DFT results

HSE06 run on RbSn3SbTe5 (space group Cm) finished: calculated band gap = 0.4 eV